## RbNdTe4 in No. 125
r2SCAN+rVV10 results
remark: 4f levels left out
pressure derivative of the band gap: -22.7 meV/GPa
calculated dE_g/d ln V: 0.63 eV
calculated hydrostatic deformation potential of the lowest direct gap (dE/d ln V): 1.46 eV
hydrostatic bulk modulus: 27.7 GPa

## CaCu$_{3}$In$_{2}$ in No. 63
r2SCAN results
plasma frequency: 4.66 eV
RMS Fermi velocity: 6.36 ×10⁵ m/s
product of resistivity and mean free path: 15.9 ×10⁻¹⁶ Ω m²
plasma frequency along the direction where it is lowest: 4.22 eV
maximum Drude plasma frequency: 5.08 eV
product of bulk resistivity and mean free path (ρ$_{0λ}$) along the optimal axis: 14.0 ×10⁻¹⁶ Ω m²

## CaSn(PO$_{4}$)$_{2}$ in No. 147
r2SCAN results
pressure derivative of the band gap: 79.8 meV/GPa
calculated dE_g/d ln V: -4.77 eV
calculated hydrostatic deformation potential of the lowest direct gap (dE/d ln V): -3.83 eV
hydrostatic bulk modulus: 59.7 GPa

## Cs2Ag2UTe4 in No. 12
r2SCAN+rVV10 results
effective mass of electrons: 3.50 mₑ